First-principles data

Calculations on Ti4FeS4 (I4/m) with PET-OMat-S (machine-learned potential) yield an elastic stiffness constant C44 of 84.95 GPa, a largest normal-mode wavenumber at the simulation cell's Brillouin-zone center of 374.7 1/cm, an excess enthalpy over a mechanical mixture of I4/m Ti5S4 and I4/m Fe5S4 of -124.6 meV/atom, a ν_VRH of 0.258, a polycrystalline longitudinal sound velocity of 6.657 km s⁻¹ and a polycrystalline transverse sound velocity of 3.803 km s⁻¹.